First-principles data

corundum (Al2O3), N_{O} center, total magnetic moment 1 μB for q = 0 and 0 μB for q = -1
functional: DD-r²SCAN + one-dimensional multiphonon theory with HSE06 coupling
remark: from an extrapolated curve; other routes probably dominate; such values missed their lab check badly, and real capture can be far faster
direct multiphonon hole capture cross-section at 300 K, charge state -1: 2.2e-22 cm²